Simulation summary

[PET-MAD-S 1.6 (machine-learned potential)] NbTa₂Zn₃F₁₈ (Immm) (remark: doubtful: the cell and its end members may not have kept one structure): enthalpy of mixing ΔH_mix from the Fm-3m end members ZnNbF₆ and ZnTaF₆ = -5.760 meV per atom